{"compound": "Au2CuSn", "space_group": "R3m, #160", "method": "DFT-r2SCAN", "volume [Å³ per atom]": 18.9}
{"compound": "CrNi2Rh", "space_group": "P4/mmm, #123", "method": "PET-OMat-S (machine-learned potential)", "lowest optical phonon at the zone centre (negative if imaginary) [cm⁻¹]": 165.8}